## the aqueous cleavage of the Sn-O bond of Sn(OH)3-OSn(OH)3 (a cluster model of SnO2) by HF2⁻, no further explicit waters, etchant at 1 mol/L, a path on which the metal first binds the new group
PBE0-D3(BJ)/SMD//B3LYP-D4 results
remark: this method missed its lab check; includes the metal's uptake of water; the metal may hold too few waters; with so few waters the separated reactants lie too high, so the etchant seems too reactive; forms with a further bridge, which can be much lower, were left out
Gibbs energy of the third intermediate relative to the separated reactants (with the bond whole and a new group other than water on the metal, 25 °C): -79.1 kJ/mol
Gibbs energy of the fourth transition state relative to the separated reactants (Sn-O breaks, 25 °C): -42.2 kJ/mol

## amorphous ternary oxide containing indium and gallium in a mole ratio of 2 to 1, In atom (bonded to 5 O; to 6 O without the defect; 2.28 Å from the defect) at an O vacancy (charge 0; the missing O was bonded to 3 In; nearest metals In at 1.6 Å, In at 1.9 Å, In at 2.3 Å, In at 3.3 Å and In at 3.5 Å)
LAK on r2SCAN geometries results
remark: such values missed their lab check, which had only other elements; a learned potential made the glass
quadrupole coupling C_Q of ¹¹⁵In: -101 MHz

## reactant complex of the gas-phase protolysis Hf(N(CH3)2)4 + (CH3)2NNH2 → Hf(CH3N(CH3)NH)(N(CH3)2)3 + HN(CH3)2, multiplicity: singlet
PBE0-D3(BJ)//ωB97X-D3(BJ) results
remark: not checked against measurements
enthalpy at 298 K relative to the separated reactants: -49.9 kJ/mol

## oxidation by aqueous peracetic acid plus HF of the Si-Si back bond of SiHF-Si on an edge of an H-capped Si10 cluster ((100) model), 3 extra explicit H2O, preassociated etchant at 1 mol/L, multistep oxidation
LC-ωPBE-D3(BJ)/SMD//B3LYP-D4 results
remark: this method missed its lab check; the change with temperature is unreliable
log10 of the Eyring rate per bond in s⁻¹ (80 °C, 1 mol/L of preassociated etchant): -2.0

## Mn on Mo's site beside an adatom of H in free-standing monolayer 2H-MoSe2
rev-vdW-DF2 results
remark: the same atoms are lower as another defect; not checked against measurements
formation energy when neutral (from α-Mn, H2 gas and bcc Mo): 2.48 eV

## rock salt AlN with Zn on 4.17% of the cation sites and Sn on 4.17% of the cation sites, stress-free, one quasi-random Al44Zn2Sn2N48 cell
r2SCAN+rVV10 results
volume per cation site: 16.93 Å³

## β-Si3N4(0001) with 6.0 NH2 and 6.0 NH per nm², band of the Si-N stretch of NH2 bonded to Si (mixed with the motion of the slab's own bonds; the lower in wavenumber of 2 such; one mode per cell) at the reacting site after the step N-H* + Hf(NMe2)4 → N-Hf(NMe2)3* + HNMe2, 1.5 nm² cell
rev-vdW-DF2 results
remark: such values missed their lab check in r2SCAN+rVV10; the product may have lower forms; less sure, as it couples to atoms that were held
harmonic wavenumber: 785 cm-1

## Si(100)-(2×1), with one H on each dimer atom, etch step (*Si)2(*SiH)Si• + SF4(g) → (*Si)2(*SiH)SiF + SF3(g) (the dangling bond taking F from SF4), 1.18 nm² cell
transition-state theory on RPBE//r2SCAN+rVV10 results
remark: r2SCAN+rVV10 missed its lab check on barriers; semilocal DFT tends to lower or remove radicals' barriers
log10 of the rate of crossing the barrier in s⁻¹ (from the gas at 1 Torr, per free site, 25 °C): -6.5
log10 of the rate of crossing the barrier in s⁻¹ (from the gas at 1 Torr, per free site, 250 °C): -3.0
log10 of the rate of crossing the barrier in s⁻¹ (from the gas at 1 Torr, per free site, 600 °C): -0.8

## (-111) face of monoclinic-phase HfO2 hydroxylated to 2.3 terminal and 2.3 bridging OH nm⁻² with 2.3 coadsorbed H2O nm⁻², N atom (in C8H26N4Zr; bonded to H, 2 C and Zr; donating an H bond to O; one of 2 alike) of reacted Zr(NMe2)4 (turned into C8H26N4Zr (with H2 from the slab, on O)), surface concentration Γ = 0.76 nm⁻²
HSE06 ΔSCF on r2SCAN+rVV10 geometries results
remark: its lab check passed, but had no case like this; other products may be lower
core-level N 1s binding energy (from the vacuum level of the adsorbate-free surface, calibrated to one measured line): 404.81 eV

## SiH2Cl2 on fluorinated α-Al2O3(0001), terminal F density 5.1 nm⁻², bridging F density 5.1 nm⁻², 0.73 intact molecules per nm²
r2SCAN+rVV10 results
remark: at best metastable, as a reacted form is lower in r2SCAN+rVV10
deformation energy of the surface: 0.52 eV
deformation energy of the adsorbate: 0.10 eV
interaction energy of the deformed adsorbate and surface: -1.11 eV
nonlocal dispersion term of the adsorption energy: -0.28 eV
zero-point energy change on adsorption: 0.03 eV
highest harmonic wavenumber of the adsorbate: 2333 cm-1

## the gas-phase protolysis TiF4 + CH3CH2OH → Ti(CH3CH2O)F3 + HF
PBE0-D3(BJ)//ωB97X-D3(BJ) results
remark: the same calculation in ωB97M-V missed its lab check on activation energies; the saddle lies below the separated products
activation enthalpy at 298 K (from separated reactants, singlet path): 12.0 kJ/mol

## interstitial C atom close to the interface between SiO2 and Si(001) (model no. 2), 1.3 Å into the Si from interface 1, bonded to 3 Si at charge +1, bonded to 3 Si at charge -2
HISS results
remark: one site in one model; shallow levels aren't counted; includes a wider rearrangement of the stack; the defect moves or rebonds away from this site
stable charge with the Fermi level at the VBM of Si: 1 e
stable charge with the Fermi level at the CBM of Si: 0.00 e

## amorphous mixed oxide of indium, gallium and zinc in the atomic proportions 3:2:1, O atom (bonded to 3 In at 2.08 to 2.26 Å), pristine structure from quench run 7
r2SCAN results
remark: such values missed their lab check; a learned potential made the glass
quadrupole coupling C_Q of ¹⁷O: 5.64 MHz
field-gradient asymmetry η: 0.09

## one F atom replacing one O atom in amorphous In-Ga-Zn oxide (In:Ga:Zn atomic ratio 1:1:2), on the O site with neighbors Zn (1.94 Å), Zn (2.00 Å), In (2.12 Å) and Ga (2.14 Å) in the pristine host
HSE06 results
remark: a learned potential made the glass; not checked against measurements; one site in one model; includes a lasting rearrangement of the glass
Fermi level, counted upwards from the conduction band minimum, at which the ion takes two electrons and parts into a neutral O vacancy and a distant ion (charge +1): 0.27 eV

## short-circuited ZrB2(0001)/Ga0.67Sc0.33N(0001)/ZrB2(0001) capacitor with a wurtzite film and Zr-terminated electrodes, 8 cation planes, zigzag-chain ordered alloy of the minority cation, AlB2-type ZrB2 clamped to the film's in-plane lattice parameter, single-domain film
r2SCAN+rVV10 results
remark: the same calculation in HSE06 missed its lab check; an interface reacted; carriers spilled into the film in r2SCAN+rVV10, so barriers and fields reflect a pinned band edge, not the interface
electron barrier (interface that the polarization points away from): -0.29 eV
electron barrier (interface that the polarization points toward): 1.71 eV
hole barrier (interface that the polarization points away from): 3.77 eV
hole barrier (interface that the polarization points toward): 1.78 eV

## amorphous InGaZnO4 with a surface OH density of 6.9 nm⁻², band of the bend of OH bonded to Ga and In (the lower in wavenumber of 2 such; one mode per cell) at the reacting site before the step O-H* + Si(OEt)4 → O-Si(OEt)3* + EtOH, simulation cell of 1.2 nm²
r2SCAN+rVV10 results
remark: not checked against measurements; one small patch, and a learned potential made the glass; less sure, as it couples to atoms that were held
infrared intensity (per cell, field normal to the surface): 14 km/mol